DFT results

Formula & Case & Theory & Result \\
\hline
the transition state in the aqueous cleavage of the Si-C bond of Si(OH)3-C(SiH3)3 (a cluster model of SiC or SiCO) by water & 3 further explicit waters, in pure water, direct path with no adduct; at this point: Si-O forms, Si-C breaks and 4 H transfers & B3LYP-D4/C-PCM & Si–C(leaving group) distance 2.792 Å; magnitude of the imaginary frequency ν‡ 113 1/cm; length of the forming Si–O bond 1.692 Å; ∠(incoming group···central atom–leaving group) 177 degrees \\
second transition state in the aqueous cleavage of the Si-C bond of Si(CH2SiH3)(OH)2-CH2SiH3 (a cluster model of SiC or SiCO) by OH⁻ & 3 further explicit waters, etchant at 1 mol/L, associative path; at this point: Si-C breaks and H transfer & B3LYP-D4/C-PCM & Si–C(leaving group) distance 2.734 Å; magnitude of the imaginary frequency ν‡ 221 1/cm \\
the first intermediate in the aqueous cleavage of the Si-C bond of SiF3-CH3 (a cluster model of a low-k organosilicate) by acid hydrolysis with H3O⁺ & 3 further explicit waters, etchant at 1 mol/L, associative path; at this point: adduct & B3LYP-D4/C-PCM & Si–C(leaving group) distance 1.859 Å; silicon–oxygen distance in the new bond 1.703 Å; angle between the newly formed bond and the leaving-group bond 123 degrees \\
transition state of the gas-phase reaction Hf(CH3)2Cp2 + cyclo[OSiH2OSiH2] → Hf(OSiH2OSiH2(cyclo[CHCHCHCHCH]))(CH3)2Cp & singlet path; second reactant: a molecular model of a siloxane ring of two Si; surface modeled: silica & ωB97X-D3(BJ) & length of the forming Si–C bond 2.08 Å; Si–C Mayer bond order (forming bond) 0.66 \\